pristine InP(110), reaction H2O(g) → OH* + H* (dissociative adsorption; OH goes to the In atom and H to the P atom) at two bonded surface atoms (bare In and bare P), computational cell spanning 1.47 nm^2; r2SCAN+rVV10 (remark: not checked against measurements); reactant adsorption energy (negative if bound): -0.99 eV; reaction energy relative to the separated reactants: 0.35 eV; energy of reaction from the separated reactants to the product, minimized over the sites tried: -0.47 eV
In3AlAs4 in P-43m, potassium on the aluminum site (K(Al)), ordered alloy; DD-RSH-CAM (remark: spin-orbit coupling matters here, and is left out; a charge may not be stable); acceptor level (0/1-) above Ev: 0.54 eV; acceptor level (0/1-) below Ec: 0.61 eV; double acceptor level (1-/2-) above Ev: 0.64 eV; double acceptor level (1-/2-) below Ec: 0.51 eV
β-Ga2O3(010) (clean surface), etch step *Ga + *OH + HF(g) → *Ga-F + H2O(g) (HF turning OH into H2O; once the site has reacted with 1 HF), lateral cell size: 1.37 nm²; HSE06-D3(BJ)//r2SCAN+rVV10 (remark: the surface is metastable, as it has a lower form); calculated E_gap (thin slab, incl. surface states, before reaction): 3.04 eV; vacuum-referenced highest occupied eigenvalue of the slab prior to the step: -7.33 eV; energy of the lowest unoccupied state of the initial slab, referenced to vacuum: -4.30 eV; calculated HOMO–LUMO gap of the thin slab at the transition state, including surface states: 3.09 eV; calculated electronic band gap of the thin slab model at the end of the step, including surface states, with any evolved gas removed: 3.06 eV; highest occupied eigenvalue of the reacted slab, referenced to the vacuum level, with no gas-phase products present: -7.50 eV
Ga-Zn-O in the amorphous phase (Ga:Zn at. ratio 1:1), Ga atom (bonded to 4 O; 3.00 Å from the defect) at interstitial H (charge -1; as a hydroxyl; nearest metals Ga at 2.4 Å, Zn at 2.5 Å, Zn at 2.5 Å, Ga at 2.8 Å and Ga at 3.0 Å); HSE06 on r2SCAN geometries (remark: such values missed their lab check; a learned potential made the glass; metals trap two of the electrons); ⁷¹Ga quadrupole coupling constant (C_Q): -14.7 MHz
4H-SiC, zinc on the silicon site (Zn(Si)), at a hexagonal (h) Si lattice site, total spin moment 3 μB in the +1 charge state and 2 μB in the 0 charge state; HISS (remark: the spin is unsure; such values missed their lab check); lattice relaxation energy in charge state +1, starting from the relaxed structure of charge state 0: 0.40 eV; mean number of phonons emitted (Huang–Rhys factor) on relaxing in charge state +1 from the charge 0 geometry: 8.2; effective harmonic phonon energy of the q = +1 potential energy curve in the +1/0 configuration coordinate diagram: 42 meV; lattice relaxation energy in charge state 0, starting from the relaxed structure of charge state +1: 0.42 eV; mean number of phonons emitted (Huang–Rhys factor) on relaxing in charge state 0 from the charge +1 geometry: 8.0; effective harmonic phonon energy of the q = 0 potential energy curve in the +1/0 configuration coordinate diagram: 46 meV
4H-SiC (P63mc) doped with 7.6×10²⁰ cm⁻³ Mn (1.56% of the Si sublattice), periodic array of neutral dopants, site beside 4 C (quasi-cubic), at the undoped r2SCAN lattice, a competing form, moved to the site beside 4 C (hexagonal), site symmetry 3m; r²SCAN (remark: not checked against measurements); ΔE relative to the most stable form with 3m site symmetry: 0.02 eV; average first-shell distance around manganese: 1.961 angstrom; shortest Mn nearest-neighbor distance: 1.953 angstrom; maximum Mn–ligand bond length: 1.964 angstrom; displacement of the Mn atom from its ideal lattice site: 0.01 angstrom; total spin moment per impurity: 3 Bohr magnetons
zinc-blende SiGe, tungsten in an interstitial position (W(i)), an ordered alloy, charge +1, spin 1/2, about C3v symmetry, nucleus: Ge with 4 Si at 2.40 to 2.52 Å and 1 W at 2.79 Å, 2.79 Å from the atom with the most spin, mean of 3 alike; HSE06 (remark: sensitive to the k-mesh; the isotropic part lacks core polarization); ⁷³Ge principal hyperfine coupling constant of smallest magnitude: 0.84 MHz; germanium-73 hyperfine tensor eigenvalue with the middle absolute value: 1.41 MHz; principal component of A(⁷³Ge) with the largest absolute value: -12.2 MHz
hydroxylated α-cristobalite SiO2(101) with 4.9 single silanols per nm², reaction O-Ti(C5H5)(NMe2)2* + O3 → O-Ti(NMe2)2(C5H5O3)* (oxidant's insertion; following O-H* + TiCp(NMe2)3 → O-Ti(C5H5)(NMe2)2* + HNMe2; the grafted Ti is bonded to one O of the surface), 1.63 nm² simulation cell; rev-vdW-DF2//r2SCAN+rVV10 (remark: not checked against measurements; a higher saddle may lie on the way; one determinant describes ozone poorly); energy of the transition state above the separated reactants: -0.27 eV; reverse barrier: 0.54 eV
the reaction H2O* → OH* + H* on Ru(10-15) precovered with 1.8 (Cp) per nm², 1.69 nm² cell; optB88-vdW//rev-vdW-DF2 (remark: the same calculation in rev-vdW-DF2 missed its lab check on clean surfaces' barriers); ETS − EIS, with the adsorbed reactant as initial state: 0.65 eV; reverse barrier height, Eb,rev, from products at infinite separation on the surface: 1.65 eV
GaAs(100)-(2×2), ending in As dimers with one H each, etch step *Ga + *AsH + HF(g) + HF(g) → *Ga-F + *AsH-H + HF(g) (HF splitting its H-F bond over Ga and AsH, with a second HF as the proton's relay), 1.28 nm² cell; RPBE//r2SCAN+rVV10 (remark: not checked against measurements); energy barrier from the adsorbed state: 1.15 eV; ΔETS (relative to the separated reactants): 0.83 eV; reverse activation barrier relative to the adsorbed products: 1.08 eV
amorphous multicomponent oxide with In, Ga and Zn cations in a mole ratio of 1:4:1, Ga atom (bonded to 4 O; 3.33 Å from the defect) at an O vacancy holding one H (charge +1; as H on metal; the missing O was bonded to 1 In, 2 Ga and 1 Zn; nearest metals Ga at 1.8 Å, Zn at 2.1 Å, Ga at 2.3 Å, In at 2.4 Å and Ga at 3.5 Å); r²SCAN (remark: not checked against measurements; a learned potential made the glass; without the cell's charged background, about 0.2 eV higher per unit of positive charge; with the core hole its sign may differ); initial-state Ga 1s core-level shift (CLS) from the mean Ga binding energy in the defect-free film: -0.27 eV; initial-state contribution to the Ga 1s binding energy shift, referenced to the same atom with no defect present: 0.07 eV
aqueous conversion of [Co(C2HO4)(H2O)5]²⁺ (octahedral, singlet, ligand bound by 1 carboxyl O, protonated at carboxyl O) to [Co(C2HO4)(H2O)4]²⁺ (octahedral, singlet, ligand bound by 2 carboxyl O, protonated at carboxyl O), balanced by liquid water; ligand, in any protonation state: oxalate; LC-ωPBE-D3(BJ)/SMD//B3LYP-D4 with no outer waters (remark: not checked against measurements); ΔG⦵ at 25 °C: -7.5 kJ/mol
sapphire (Al2O3), silver in an interstitial position (Ag(i)), charge 0, spin 1/2, about C3 symmetry, nucleus: Al with 3 O at 1.78 Å and 1 Ag at 2.17 Å, with the most spin; HSE06 (remark: this charge is never the stable one; the isotropic part lacks core polarization); smallest-magnitude principal value of the ²⁷Al hyperfine tensor: 1249 MHz; aluminum-27 A-tensor principal value ranked second by magnitude: 1249 MHz; largest-magnitude principal value of the ²⁷Al hyperfine tensor: 1356 MHz
V_O in amorphous In-Si-Zn-O (In:Si:Zn = 3:1:2 at. ratio); HSE06 (remark: a learned potential made the glass; probably too shallow; leaves out levels buried in the valence band; some of its traps are shallow in r2SCAN, and may ionise in a larger cell); standard deviation over sites of the occupied Kohn-Sham defect level, charge 0: 0.37 eV
amorphous multicomponent oxide with In, Ga and Zn cations in a mole ratio of 5:1:6, In atom (bonded to 5 O at 2.05 to 2.40 Å), defect-free quenched configuration #7; LAK on r2SCAN geometries (remark: such values missed their lab check, which had only other elements; a learned potential made the glass); quadrupole coupling constant C_Q of ¹¹⁵In: -173 MHz
polar orthorhombic (Pca21) Hf0.5Zr0.5O2, (101) film at -3% biaxial strain, one quasi-random Hf16Zr16O64 cell, uniform polarization reversal with oxygen crossing the cation planes, through Pbcm; r2SCAN+rVV10; transition-state cell volume normalised by the number of cation sites: 31.81 Å^3; calculated bandgap (at the transition state): 4.7 eV
single silver adatom at a close-packed step of Rh(100); GGA-PBEsol (remark: the same calculation in r2SCAN+rVV10 missed its lab check on metal adatoms); atomic adsorption energy at the ascending step edge, relative to the free atom (negative if bound): -3.450 eV
7 atomic layers of N-terminated rocksalt TaN(111) between CsCl-type IrAl(110) leads, written from the bottom layer up, lattice-matched with 8:12:8 surface cells, strains up to 3.2%, close-packed rows misoriented by 7° at the lower interface and 7° at the upper; r²SCAN (remark: this method missed its lab check; an idealized interface; a layer is distorted or partly rebuilt; counted to the lower form of the bare face); work of adhesion between the lower IrAl and the TaN: 1.35 J/m²; work of adhesion of the top IrAl on TaN: 1.20 J/m²
wurtzite Al0.75Sc0.25N with Zr on 6.25% of the cation sites and compensating vacancies on 2.08% of the cation sites, (0001) film at +1% biaxial strain, one quasi-random Al32Sc12Zr3N48 cell, uniform polarization reversal through the layered hexagonal structure; r²SCAN (remark: the same calculation in r2SCAN+rVV10 missed its lab check; real films switch at far lower fields); intrinsic Ec from the steepest slope of the path (forward): 17.5 MV/cm; Ec,int from the path's maximum slope, backward direction: 16.9 MV/cm
Bi3SbTe6 in R-3m, zinc in an interstitial position (Zn(i)), ordered alloy; G0W0@r2SCAN + r2SCAN+rVV10 relaxation energies (remark: a lower state may be missing; spin-orbit coupling matters here, and is left out; not converged with the cell's size; not checked against measurements); transition level (2+/0) above Ev: 0.48 eV
amorphous In-Ga-Zn oxide (In:Ga:Zn = 3:1:2), In atom (bonded to 5 O; 2.69 Å from the defect) at an O vacancy holding one H (charge +1; as H on metal; the missing O was bonded to 3 In and 1 Ga; nearest metals Ga at 1.9 Å, In at 2.2 Å, In at 2.3 Å, In at 2.7 Å and Zn at 3.0 Å); LAK on r2SCAN geometries (remark: such values missed their lab check, which had only other elements; a learned potential made the glass); quadrupole coupling constant C_Q of ¹¹⁵In: 145 MHz
bixbyite In2O3, iridium on the indium site (Ir(In)), 6-fold O-coordinated In site, mean distance 2.18 Å, total magnetic moment 1 μB for q = +1 and 0 μB for q = 0; r²SCAN (remark: the carrier changes its orbital on the way; such barriers missed their lab check, and real ones can be far lower); classical electron trapping barrier from configuration-coordinate potential energy curves, defect charge +1 before capture: 0.10 eV; Marcus barrier for electron capture in charge state +1: 0.10 eV
RuAl in Pm-3m, vacancy-assisted gold migration, begun from Au on an Al site and an Al vacancy, lowest pair configuration with Au relocated to an Ru site; optB86b-vdW on r2SCAN geometries (remark: the same calculation in r2SCAN missed its lab check; a structure wasn't relaxed in its final electronic state; the lowest pair isn't fully relaxed; a lower, disordered structure isn't counted; an upper bound; the vacancy wasn't relaxed in its final electronic state); activation energy of diffusion at a fixed vacancy concentration: 2.89 eV
diamond cubic Si, defect pair of bismuth at a substitutional site and a vacancy (Bi(Si)–Va(Si)), ground-state structure at each charge state q; HSE06 (remark: the spin is unsure; a charge isn't stable at this strain); change in defect formation energy at -2% biaxial strain in the (001) plane, most favorable orientation, charge state +1, Fermi level at the VBM: -12 meV
Mg-substituted polar orthorhombic Hf0.5Zr0.5O2 with Mg on 6.25% of cation sites and 3.12% of the O sites vacant to compensate it, (111) layer under equibiaxial strain of 0%, one Hf15Zr15Mg2O62 special quasi-random cell, domain-wall-free switching with interchange of spacer and polar sublayers; GGA-PBEsol (remark: the same calculation in r2SCAN+rVV10 missed its lab check; real films switch at far lower fields); intrinsic Ec from the steepest slope of the path (forward): 9.2 MV/cm; Ec,int from the path's maximum slope, backward direction: 4.4 MV/cm
zircon-type HfSiO4, defect pair of aluminum on the silicon site and fluorine on the oxygen site (Al(Si)–F(O)), charge -1, spin 1/2, about Cs symmetry, nucleus: Si with 4 O at 1.60 to 1.63 Å, 3.64 Å from the atom with the most spin, mean of 2 alike; DD-PBE0 on HSE06 geometries (remark: this charge is never the stable one; the isotropic part lacks core polarization); ²⁹Si a_iso: -0.68 MHz; anisotropic ²⁹Si hyperfine constant b (A∥ = a + 2b): -0.94 MHz
rupture of the Si-N bond of Si(OH)2F-NHSiH3 (cluster model of silicon nitride) in aqueous solution by the anion HO2⁻ with its O-O bond kept, 3 added explicit waters, c(etchant) = 1 mol/L, along the associative path; ωB97M-V/SMD//B3LYP-D4 (remark: this method missed its lab check); reactant-complex free energy at 25 °C, referenced to the free reactants: -20.8 kJ/mol; ΔG‡(TS1) vs. separated reactants (Si–O formation, 25 °C): 5.6 kJ/mol; G_rel of the 1st intermediate (adduct, T = 25 °C, referenced to separated reactants): -20.8 kJ/mol; G_rel of intermediate 2 (adduct, 25 °C, reference: reactants at infinite separation): 9.8 kJ/mol; free energy of the third transition state (Si-N bond breaking) with respect to the isolated reactants at 25 °C: 17.0 kJ/mol; Gibbs free energy of the product complex relative to the separated reactants at 25 °C: -42.7 kJ/mol
RhSi in Pnma, Ni migration by the vacancy mechanism, on Rh's site, paired with a vacancy of Rh, axes b < a < c, rich limits set by the pure elements or spontaneous vacancies, ignoring other compounds; PBEsol on r2SCAN geometries (remark: the same calculation in r2SCAN missed its lab check; diffusion in real samples may be far faster); Rh-rich activation energy for diffusion via equilibrium vacancies: 5.47 eV; Si-rich activation energy for diffusion via equilibrium vacancies: 3.70 eV
α-quartz GeO2 in P3121, defect pair of yttrium on the germanium site and hydrogen in an interstitial position (Y(Ge)–H(i)), charge +1, spin 1/2, about C1 symmetry, nucleus: O with 1 Ge at 1.70 Å and 1 Y at 2.06 Å, 3.0 Å from the atom with the most spin; DD-PBE0 on HSE06 geometries (remark: a lower, rearranged state exists); ¹⁷O Fermi contact term: -4.37 MHz; anisotropic part b of the ¹⁷O hyperfine interaction (A∥ = a_iso + 2b): -2.40 MHz; ¹⁷O nuclear quadrupole coupling e²Qq/h: -6.02 MHz; Voronoi atomic spin population ρ: 0.012 electrons
reaction AlH2(acac)* → AlH(acac)* + H* on Al/Cu-terminated η2-CuAl(001) (axes b < c < a), acac: acetylacetonate; RPBE//rev-vdW-DF2; ETS − EIS, with the adsorbed reactant as initial state: 0.54 eV; transition-state energy referenced to the vapor-phase reactant: -0.56 eV
In-Ga-O in the amorphous phase (In:Ga at. ratio 1:2), O atom (bonded to 3 Ga; to 4 Ga without the defect; 1.59 Å from the defect) at an O vacancy (charge 0; the missing O was bonded to 1 In and 2 Ga; nearest metals Ga at 1.7 Å, In at 1.8 Å, Ga at 2.4 Å, Ga at 3.4 Å and Ga at 3.4 Å); r²SCAN (remark: not checked against measurements; a learned potential made the glass; it may ionize in a larger cell; with the core hole its sign may differ); initial-state O 1s core-level shift (CLS) from the mean O binding energy in the defect-free film: 0.07 eV; initial-state contribution to the O 1s binding energy shift, referenced to the same atom with no defect present: 0.34 eV
the gas-phase ligand exchange Ga(CH3)3 + Al(N(CH3)2)3 → Ga(N(CH3)2)(CH3)2 + Al(N(CH3)2)2(CH3); PBE0-D3(BJ)//ωB97X-D3(BJ) (remark: not checked against measurements); enthalpy change of the reaction at 298 K: 11.9 kJ/mol